Calculated properties

| Formula | Space group | System | Functional | Remark | Result |
|---|---|---|---|---|---|
| monoclinic thallium indium selenide (TlInSe) | C2/m, #12 | (100) facet, 5.4 Å film | r2SCAN | - | VBM depth below vacuum 4.38 eV |
| triclinic barium iron cobalt carbide (Ba$_{6}$FeCoC$_{8}$) | P$\bar{1}$, #2 | - | PBEsol | - | density ρ 5.376 g/cm³; mean nearest-neighbor separation 1.958 Å; lattice parameter along the a axis 6.225 Å; b-axis lattice constant 6.231 Å; lattice parameter c 8.721 Å; average distance from Co to its 2 nearest neighbors 1.816 Å |
| Ti-Co compound TiCo$_{3}$ | - | (0001)-oriented slab, about 8 Å thick | PBEsol+SOC | - | DOS near E$_{F}$ (about ±0.2 eV) 1.124 states/eV per atom; highest spin moment of any atom 1.327 μ_B; largest orbital moment magnitude on any atom 0.071 μ_B |
| SrCuTaS4 | P21/m | - | r2SCAN | doubtful | directionally averaged hole effective mass (harmonic mean) 2.432 mₑ |
| cubic TiC | - | Se$_{\mathrm{C}}$ center, 1 in 27 | r2SCAN | - | DOS near E$_{F}$ (about ±0.4 eV) 0.172 states/eV per atom |
| IrRhAl4 | C2/m | (010) surface, 7.1 Å film | r2SCAN+SOC | doubtful: it includes the strain energy of another functional's geometry | surface formation energy 2.26 J m⁻² |
| monoclinic Ba-Sr-Ca compound BaSr$_{4}$Ca$_{8}$(100) | C2/m, #12 | 6.3 Å film | PBEsol | - | theoretical E$_{g}$ 0.00 eV |
| tetragonal Cd$_{2}$OTe(110) | I$\bar{4}$2d, #122 | 4.1 Å film | HSE06 | - | VBM depth below vacuum 6.31 eV |
| MgCdS2 | Pmc21 | (010) surface, 7.0 Å film | LDA | - | theoretical E$_{g}$ 2.27 eV |
| cubic NH$_{4}$At | P$\bar{4}$3m, #215 | O$_{\mathrm{N}}$ center, 1 in 8 | r2SCAN+rVV10 | - | substitution energy 3.83 eV |
| Ga2Al2P3As | Cmm2 | - | HSE06 | - | theoretical max. energy gap near E$_{F}$ 1.973 eV; theoretical gap between the highest occupied and lowest unoccupied levels 1.973 eV |
| WMo8 | I4/mmm | neutral W-on-Mo antisite (next to 8 Mo), 27-atom cell, W-rich | PBEsol | - | formation enthalpy -0.02 eV |
| trigonal titanium silicide (TiSi$_{2}$) | P3$_{2}$12, #153 | Zn$_{\mathrm{Si}}$ center, 1 in 18 | r2SCAN | - | lattice parameter along the a axis 4.720 Å; lattice parameter c 6.584 Å; mean dopant-site bond length (CN = 10) 2.686 Å; volume change per atom 0.982 % |
| Ga3Al3As4Sb2 | Pmm2 | neutral Al interstitial, 24-atom cell, from the pure elements | r2SCAN+rVV10 | doubtful: it includes the strain energy of another functional's geometry | formation enthalpy 2.91 eV |
| trigonal Nb$_{12}$Ga$_{6}$BC$_{5}$ | P$\bar{3}$1m, #162 | - | r2SCAN | - | density ρ 7.630 g/cm³; mean nearest-neighbor separation 2.346 Å; lattice parameter along the a axis 5.454 Å; lattice parameter c 13.55 Å; average distance from C to its 6 nearest neighbors 2.187 Å; average distance from B to its 6 nearest neighbors 2.223 Å |
| monoclinic Pb$_{4}$SnS$_{4}$Se | C2, #5 | Al$_{\mathrm{Sn}}$ center, 1 in 5 | r2SCAN+rVV10 | - | theoretical gap between the highest occupied and lowest unoccupied levels 0.000 eV |
| γ-MnO$_{2}$(001) | C2/m, #12 | 15.0 Å film | r2SCAN+rVV10 | not the ground state | magnetization M 1.00 μ_B/atom |
| monoclinic zirconium iron silicide (Zr$_{2}$FeSi$_{2}$) | C2/m, #12 | (010) facet, 5.8 Å film | r2SCAN | doubtful: the cells may be in different spin or electronic states, so their differences needn't come from the stated change | surface formation energy 2.31 J m⁻² |
| La2CoGe2 | C2/m | neutral La vacancy (8-fold site), 30-atom cell | BEEF-vdW | - | DOS near E$_{F}$ (about ±0.4 eV) 0.910 states/eV per atom |
| rhombohedral Mn-Fe-Co compound Mn$_{3}$Fe$_{2}$Co$_{2}$ | R$\bar{3}$m, #166 | - | PBEsol | - | C$_{33}$ 625.0 GPa; C$_{44}$ 146.5 GPa; Poisson's ratio from the Hill-averaged bulk and shear moduli 0.269; polycrystalline longitudinal sound velocity 7.569 km/s; transverse acoustic velocity v$_{T}$ in polycrystalline form 4.255 km/s; elastic-constant Debye temperature T$_{D}$ 653.0 K |
| cubic Li$_{6}$PO$_{5}$Cl | F$\bar{4}$3m, #216 | - | GW (G₀W₀@r2SCAN) | - | theoretical max. energy gap near E$_{F}$ 8.539 eV; theoretical gap between the highest occupied and lowest unoccupied levels 8.539 eV |
| cubic Mg$_{2}$NH | Fd$\bar{3}$m, #227 | - | LC-ωPBE | - | median ħω of optical transitions 12.19 eV |
| orthorhombic In$_{4}$As$_{3}$Sb | Pmm2, #25 | F$_{\mathrm{i}}$[0] center, 32-atom cell, from the pure elements | PBEsol | - | formation enthalpy -2.47 eV |
| CoMoAs2 | P63/mmc | (10-10) surface, 14.8 Å film | r2SCAN | - | mean nearest-neighbor separation 2.380 Å; film thickness measured between the outermost atomic centers 14.00 Å; minimum distance between any two atoms 2.274 Å |